According to r2SCAN+D3(BJ), Hf2SnSe5Te (Cm, #8) has an average nearest-neighbor distance around Hf (CN = 6) of 2.698 Å.

At the DFT-r2SCAN level, HfTi2Te3H6 (Cm, #8) shows an average nearest-neighbor distance around Hf (CN = 6) of 2.100 Å and an average nearest-neighbor distance around Ti (CN = 6) of 2.071 Å.

At the r2SCAN+D3(BJ) level, Hf2SnPtSe8 (P2/m) shows an average nearest-neighbor distance around Hf (CN = 6) of 2.674 Å.

At the r2SCAN+D3(BJ) level, HfZrSSe2Te (P1, #1) shows an average nearest-neighbor distance around Hf (CN = 6) of 2.691 Å.

At the DFT-HSE06 level, Sr2HfZr2O8 (C2/m, #12) shows an average nearest-neighbor distance around Hf (CN = 6) of 2.092 Å and an average nearest-neighbor distance around Zr (CN = 6) of 2.115 Å.

At the DFT-r2SCAN level, Na2HfZr3N6 (Cm, #8) shows an average nearest-neighbor distance around Hf (CN = 6) of 2.234 Å and an average nearest-neighbor distance around Zr (CN = 6) of 2.249 Å.

At the r2SCAN+D3(BJ) level, HfSnTiSe6 (Cm, #8) shows an average nearest-neighbor distance around Hf (CN = 6) of 2.665 Å and an average nearest-neighbor distance around Sn (CN = 6) of 2.696 Å.

According to DFT-r2SCAN, HfPb3O8 (Immm) has an average nearest-neighbor distance around Hf (CN = 6) of 2.095 Å.